DFT results

Task: estimate the Boltzmann equation in r2SCAN result for RhBO3 [R-3c] (temperature: 300).
Answer: κ_l,avg at room temperature (r²SCAN) 63.1 W/(m K)

Q: What does r²SCAN give for YLiRb2Br6 [I4/m]?
A: The net magnetic moment μ is 0.00 μ_B/atom.

Q: What does r²SCAN give for half-Heusler InLiGe (remark: only rough, in a semimetal)?
A: The ratio of the two largest principal plasma energies (smaller/larger) is 1.

Q: What does r²SCAN give for Cu2MgPr [P63/mmc]?
A: The volume per atom is 20.0 Å^3/atom.